LDA gives a neutral Zn-on-Br antisite in a sheet of ZnBr2 (36-atom cell, Zn-rich) (remark: doubtful: it includes the strain energy of another functional's geometry) a formation enthalpy of 2.18 eV.
optB88-vdW gives Ge3SiC4 (space group Pm) an electronic DOS in a window of about ±0.4 eV centered on the Fermi energy of 0.234 states/eV per atom.
LDA predicts that Sb incorporated on the Sn sublattice (SbSn) (10-fold site) in Sn4AgPd2 (space group R-3m) (1 in 16) (remark: doubtful: it includes the strain energy of another functional's geometry) has an energy of substitution of 0.28 eV.
PBEsol predicts that In2AlAsSb2 (space group P1) (remark: doubtful) has a real refractive index (589 nm) of 4.031.
PBEsol gives Pb2SnCd3Na3K3S12 (space group C2) (remark: doubtful: it relaxed to a cell whose proportions differ from the given one's by over 8%) a hole eff. mass (directional harmonic avg.) of 0.867 m0, a median ħω of optical transitions of 5.057 eV and an energy relative to the composition-weighted average of KNaCdSnS4 and KNaCdPbS4 in their I-4 forms of 0.142 meV/atom.
GW (G₀W₀@r2SCAN) gives Cr incorporated on the Mn sublattice (CrMn) in BiMnAsO5 (space group P-1) (1 in 4) (remark: doubtful) a computed max. energy gap near EF of 1.488 eV.
r2SCAN+SOC gives a neutral Hf-on-Pd antisite (HfPd) (site 2 of 4) in BiPd9Hf2 (space group P4/mmm) (24-atom cell) an electronic DOS in a window of about ±0.4 eV centered on the Fermi energy of 0.581 states/eV per atom.
r2SCAN gives a neutral Zn-on-Sn antisite in ZnSnSi2O7 (space group C2/c) (44-atom cell) an average outward relaxation of the first-neighbor shell around the defect of 0.029 Å and a maximum atomic displacement in the host lattice of 0.128 Å.
LDA predicts that the (010) surface of TiCoAl4 (space group Amm2) (7.8 Å film) has an electronic DOS in a window of about ±0.2 eV centered on the Fermi energy of 0.651 states/eV per atom.
HSE06 gives the Ni5ZrSc4 (101) surface (space group P4/mmm) (12.2 Å film) an electronic DOS in a window of about ±0.2 eV centered on the Fermi energy of 0.541 states/eV per atom.
PBEsol gives As substituting for Se in CdHg2S2Se (space group Cmc21) (1 in 6) an energy of substitution of 1.69 eV.
r2SCAN predicts that W8TaZr3 (space group P3m1) has an atomic volume of 18.2 Å³ per atom.
HSE06 predicts that the AgOF (010) surface (space group C2/m) (4.8 Å film) (remark: doubtful: it includes the strain energy of another functional's geometry) has an E_surf of 0.10 J m⁻².
r2SCAN+SOC predicts that CuIr7 (space group Fm-3m) has an electronic DOS in a window of about ±0.4 eV centered on the Fermi energy of 1.117 states/eV per atom.
HSE06 predicts that P incorporated on the O sublattice (PO) in alpha-PbO2-type GeO2 (1 in 16) has a computed max. energy gap near EF of 1.685 eV and a computed occupied-unoccupied gap of 0.000 eV. As measured, undoped GeO2 (rutile, P42/mnm) has an optical gap of 5.35 eV (direct-allowed transition).
r2SCAN+SOC predicts that a neutral In vacancy (VIn) in InZr2C (space group R-3m) (52-atom cell, from the pure elements) has a formation enthalpy of 2.36 eV.